Calculated properties

| Crystal | Case | Method | Remark | Normal kinetic energy of OH at 50.85 fs [eV] | Normal kinetic energy of OH at 64.22 fs [eV] |
|---|---|---|---|---|---|
| rearranged form of amorphous HfO2 with F, then modified (added HF: 0.8 per nm²) | recoil ejection of OH from the surface, 11.13 eV of recoil energy imparted along the outward normal to the entire OH moiety, attached via 2 O–Hf bonds with its O lying 2.52 Å beneath the topmost atom, 1.19 nm² simulation cell, 0 K, single run | r²SCAN molecular dynamics | a learned potential made the glass | 1.45 | 1.24 |